Calculated properties

* inward diffusion of S at the stepped Ir(211) surface, 1.4 S atoms/nm², from its most stable site up to 2.15 Å deep to that 2.15 to 4.3 Å deep: rev-vdW-DF2 (remark: not checked against measurements; a host atom moved far off its site; the saddle leads to a state with a displaced host atom; not the effective barrier, as the route passes a lower minimum that would trap the atom) ETS − EIS without zero-point energy 3.20 eV